Ta2Si3 [C2/m, monoclinic] / r2SCAN / mean nearest-neighbour (NN) distance of silicon for a coordination number of 12: 2.780 Å